First-principles data

Q: What does rev-vdW-DF2//r2SCAN+rVV10 give for the reaction NH3(g) → N(surface) + 3/2 H2(g) on bare Mo(110) following nitrogen adsorption, 4.8 × 10¹⁴ cm⁻² N added (0.84 nm^2 surface supercell) (remark: r2SCAN+rVV10 missed its lab check)?
A: The mean ΔE$_{rxn}$ from zero up to this coverage is -1.03 eV.

Task: estimate the r2SCAN+rVV10 result for the reaction O(surface) + 2 HCl(g) → 2 Cl(surface) + H2O(g) on initially pristine wurtzite-phase ZnO (10-10) after 1 O → 2 Cl exchange at 4.5 O per nm² (1.34 nm^2 surface supercell) (remark: not checked against measurements; a rebuilt layer, which a real surface needn't reach).
Answer: mean ΔE$_{rxn}$ from zero up to this coverage -2.38 eV and mean energy of reaction for raising the coverage from 3.0 per nm² to this value -1.96 eV

Q: What does r2SCAN+rVV10 give for the reaction HF(g) → HF(surface, split or whole) on initially bare amorphous Al$_{2}$O$_{3}$ surface at an adsorbed HF coverage of 5.4 nm⁻² (1.11 nm^2 surface supercell) (remark: not checked against measurements; a rebuilt layer, which a real surface needn't reach; one patch of a glass that a learned potential made; the slab may be too thin)?
A: The mean ΔE$_{rxn}$ from zero up to this coverage is -1.89 eV and the mean energy of reaction for raising the coverage from 2.7 per nm² to this value is -1.41 eV.

Task: estimate the r2SCAN+rVV10 result for the reaction H(g) → H(surface) on bare Rh(111) following hydrogen adsorption, 5.4 × 10¹⁴ cm⁻² H added (0.75 nm^2 surface supercell) (remark: this method missed its lab check; its electronic state is in doubt; r2SCAN+rVV10's magnetism here may be an artefact).
Answer: mean ΔE$_{rxn}$ from zero up to this coverage -2.96 eV

Task: estimate the r2SCAN+rVV10 result for the reaction OH(surface) + 1/2 Cl2(g) → Cl(surface) + 1/2 O2(g) + 1/2 H2(g) on silanol-terminated α-cristobalite SiO$_{2}$(101) (4.9 single silanols/nm²) with 0.6 OH/nm² replaced by Cl (1.63 nm^2 surface supercell) (remark: not checked against measurements).
Answer: mean ΔE$_{rxn}$ from zero up to this coverage 1.69 eV

Q: What does r2SCAN+rVV10 give for the reaction H(g) → H(surface) on rearranged form of bare β-Ga2O3(010), after adsorbing 20.4 H per nm² (1.37 nm² cell) (remark: not checked against measurements; a rebuilt layer, which a real surface needn't reach)?
A: The mean ΔE$_{rxn}$ from zero up to this coverage is -2.58 eV.

Task: estimate the RPBE//r2SCAN+rVV10 result for the reaction HF(g) → HF(surface, split or whole) on rearranged fluorinated (110)-oriented rutile TiO$_{2}$ surface with terminal and bridging F species, after adsorption of 0.9 × 10¹⁴ HF molecules/cm² (1.15 nm^2 surface supercell) (remark: not checked against measurements; sensitive to the slab's thickness).
Answer: mean ΔE$_{rxn}$ from zero up to this coverage -0.24 eV

Q: What does RPBE//r2SCAN+rVV10 give for the reaction Br(g) → Br(surface) on initially bare Si0.5Ge0.5(100), with buckled dimers (p(2×2)), after adsorbing 8.2 Br per nm² (1.23 nm^2 surface supercell) (remark: r2SCAN+rVV10 missed its lab check on metals; a rebuilt layer, which a real surface needn't reach; one random arrangement of the alloy)?
A: The mean ΔE$_{rxn}$ from zero up to this coverage is -2.47 eV.

Q: What does rev-vdW-DF2//r2SCAN+rVV10 give for the reaction NH3(g) → N(surface) + 3/2 H2(g) on bare Ir(111) following nitrogen adsorption, 15.7 × 10¹⁴ cm⁻² N added (0.76 nm^2 surface supercell) (remark: r2SCAN+rVV10 missed its lab check; a rebuilt layer, which a real surface needn't reach)?
A: The mean ΔE$_{rxn}$ from zero up to this coverage is 1.54 eV.

Task: estimate the rev-vdW-DF2//r2SCAN+rVV10 result for the reaction 1/2 S2(g) → S(surface) on bare Al(111) following sulfur adsorption, 3.6 × 10¹⁴ cm⁻² S added (0.83 nm^2 surface supercell) (remark: r2SCAN+rVV10 missed its lab check).
Answer: mean ΔE$_{rxn}$ from zero up to this coverage -2.60 eV and mean energy of reaction for raising the coverage from 1.2 per nm² to this value -2.59 eV

Q: What does HSE06//r2SCAN+rVV10 give for the reaction 1/2 F2(g) → F(surface) on initially clean AlN(10-10) after adsorption of 4.3 F atoms per nm² (0.93 nm^2 surface supercell) (remark: not checked against measurements; a rebuilt layer, which a real surface needn't reach)?
A: The mean ΔE$_{rxn}$ from zero up to this coverage is -4.12 eV and the mean energy of reaction for raising the coverage from 2.2 per nm² to this value is -4.37 eV.

Q: What does r2SCAN+rVV10 give for the reaction HF(g) → HF(surface, split or whole) on hydroxylated MgO(111), with 13.1 bridging OH per nm², after adsorbing 1.1 HF per nm² (0.92 nm² cell) (remark: not checked against measurements; a rebuilt layer, which a real surface needn't reach)?
A: The mean ΔE$_{rxn}$ from zero up to this coverage is -1.55 eV.